Computed values

| crystal | symmetry | method | result | lab value |
|---|---|---|---|---|
| AgInS2 | R3m, no. 160 | DFT (r2SCAN) | pressure coefficient of the band gap dE_g/dP 49.8 meV/GPa; calculated volumetric deformation potential of the energy gap -3.45 eV; calculated change in the smallest direct energy gap per unit volumetric strain -3.85 eV; hydrostatic bulk modulus 69.2 GPa | AgInS2 (chalcopyrite, I-42d): bulk modulus 54.1 GPa |
| C2H7AgN6O | P21/c, no. 14 | r2SCAN+rVV10 | pressure coefficient of the band gap dE_g/dP -104 meV/GPa; calculated volumetric deformation potential of the energy gap 2.23 eV; calculated change in the smallest direct energy gap per unit volumetric strain 2.23 eV; hydrostatic bulk modulus 21.5 GPa | - |
| CaVF4 | I41md | r2SCAN+U | pressure coefficient of the band gap dE_g/dP -6.6 meV/GPa; calculated volumetric deformation potential of the energy gap 0.57 eV; calculated change in the smallest direct energy gap per unit volumetric strain 0.54 eV; relative change in magnetic moment per unit volumetric strain, (dM/M)/(dV/V) 0.02; hydrostatic bulk modulus 85.7 GPa | - |
| ZnTiN2 | P3m1, no. 156 | DFT (r2SCAN) | pressure coefficient of the band gap dE_g/dP -1.5 meV/GPa; calculated volumetric deformation potential of the energy gap 0.32 eV; calculated change in the smallest direct energy gap per unit volumetric strain -1.22 eV; hydrostatic bulk modulus 215 GPa | - |
| La2SnS5 | Pbam | DFT (r2SCAN) | pressure coefficient of the band gap dE_g/dP -4.5 meV/GPa; calculated volumetric deformation potential of the energy gap 0.34 eV; calculated change in the smallest direct energy gap per unit volumetric strain -0.01 eV; hydrostatic bulk modulus 76.8 GPa | - |
| Ba2ScInS5 | Cmc21, no. 36 | r2SCAN+rVV10 | pressure coefficient of the band gap dE_g/dP -51.5 meV/GPa; calculated volumetric deformation potential of the energy gap 2.42 eV; calculated change in the smallest direct energy gap per unit volumetric strain 1.07 eV; hydrostatic bulk modulus 47.0 GPa | - |
| SrGaTaO5 | C2/c, no. 15 | DFT (r2SCAN) | pressure coefficient of the band gap dE_g/dP 26.5 meV/GPa; calculated volumetric deformation potential of the energy gap -2.94 eV; calculated change in the smallest direct energy gap per unit volumetric strain -2.65 eV; hydrostatic bulk modulus 111 GPa | - |
| Na5NiO2S | P4/mmm, no. 123 | DFT (r2SCAN) | pressure coefficient of the band gap dE_g/dP -7.9 meV/GPa; calculated volumetric deformation potential of the energy gap 0.32 eV; calculated change in the smallest direct energy gap per unit volumetric strain 0.26 eV; relative change in magnetic moment per unit volumetric strain, (dM/M)/(dV/V) 0.12; hydrostatic bulk modulus 40.5 GPa | - |